Tl₃SbBr₆ in #14 | r2SCAN+rVV10 | volume 34.2 Å³ per atom
MgLi₂TeSe₄ in #74 | r2SCAN | mean Bader charge (Li) 0.90 e | mean Bader charge (Mg) 1.68 e | mean Bader charge (Te) 0.98 e | mean Bader charge (Se) -1.12 e
AlNb(PO4)2(SO4) in Cc | r2SCAN | electron mass (along c) 2.4 m_e | electron mass (along b) 3.0 m_e
KZn2(HPO4)(PO4) in P-1 | r2SCAN | electrons per atom (filled shells, K 3p) 6.0 | band centre from the valence band top (filled shells, K 3p) -10.89 eV | electrons per atom (filled shells, Zn 3d) 9.9 | band centre from the valence band top (filled shells, Zn 3d) -3.79 eV | electrons per atom (filled shells, H 1s) 0.4 | band centre from the valence band top (filled shells, H 1s) -7.84 eV
β-mercury(I) molybdate | r2SCAN+rVV10 | mean Bader basin volume (Hg) 23.9 Å³ | mean Bader basin volume (Mo) 10.9 Å³ | mean Bader basin volume (O) 15.7 Å³
SrZnSnSe4 in Ama2 | r2SCAN+rVV10 shifted to the HSE06 gap | refractive index at 589 nm (along a) 2.59 | refractive index at 589 nm (along b) 2.64 | refractive index at 589 nm (along c) 2.92
Li2Pd(OH)6 in P-3 | r2SCAN+rVV10 | energy above hull 0.0 meV/atom | cohesive energy 3.82 eV/atom | density 3.43 g/cm³
Au₂Ca₃ in #127 | r2SCAN | shear modulus 17.7 GPa | Young's modulus 47.1 GPa | Poisson ratio 0.33 | density 6.33 g/cm³ | hydrostatic bulk modulus 45.8 GPa | universal anisotropy index 0.26
AlIn₅ in #123 | r2SCAN | reflectance (450 nm) 92 % | reflectance (550 nm) 92 % | reflectance (633 nm) 92 % | reflectance (650 nm) 92 %
ScHf5Rh6 in Cmmm | r2SCAN | nearest neighbours (Hf–Rh) 2.79 Å | nearest neighbours (Sc–Rh) 2.83 Å
NiCo₉V₂ in #123 | r2SCAN | interband ε2 (3 eV) 26 | interband ε2 (5 eV) 5.2
GaMg₃ in #139 | r2SCAN | interband ε2 (3 eV) 5.9 | interband ε2 (5 eV) 1.2
RhCs₃Br₆ in #12 | r2SCAN+rVV10 | formation energy -1.43 eV per atom
Ca5Au2N4 in P4/ncc | r2SCAN | bulk modulus 72 GPa
Ga₂Y in #74 | r2SCAN | wavelength (dip in reflectance) 670 nm | reflectance (dip in reflectance) 50 %
SnNiF₆ in #12 | r2SCAN+U | mean Bader basin volume (Ni) 8.7 Å³ | mean Bader basin volume (Sn) 9.2 Å³ | mean Bader basin volume (F) 15.1 Å³
ZnRuY₂ in #123 | r2SCAN | absorption of a small sphere in water (400 to 700 nm) 19 μm²/μm³ | absorption of a small sphere in water (700 to 1350 nm) 6.7 μm²/μm³
potassium calcium triiodide (KCaI₃) in #63 | r2SCAN+rVV10 | mean Bader charge (K) 0.84 e | mean Bader charge (Ca) 1.53 e | mean Bader charge (I) -0.79 e
CoBiS in #198 | r2SCAN | distance to the next valence band 0.31 eV
Pt₅Ni₄Co₄ in #87 | r2SCAN | nearest neighbours (Co–Pt) 2.49 Å | nearest neighbours (Ni–Ni) 2.49 Å
Zr₃SrN₄ in #166 | r2SCAN | shear modulus 141 GPa | Young's modulus 344 GPa | Poisson ratio 0.22 | density 6.55 g/cm³ | hydrostatic bulk modulus 205 GPa | universal anisotropy index 0.06
Cu₃NiSc₂ in #166 | r2SCAN | plasma frequency 4.61 eV | rms Fermi velocity 4.32 ×10⁵ m/s | resistivity times mean free path 10.3 ×10⁻¹⁶ Ω m² | lowest plasma frequency 3.55 eV | highest plasma frequency 5.06 eV | resistivity times mean free path along best axis 8.90 ×10⁻¹⁶ Ω m²
VIn₂CsCl₆ in #14 | r2SCAN+U+rVV10 | quadrupole coupling size (In) 64.2 MHz | highest NQR line (In) 10.4 MHz | field gradient Vzz (V) -7.03 ×10²¹ V/m² | field gradient's asymmetry (V) 0.60 | quadrupole coupling size (V) 8.84 MHz | highest NQR line (V) 1.82 MHz
CuSnN₂H₁₂O₆ in #2 | r2SCAN+rVV10 | hole mass (at 15° from c) 30 m_e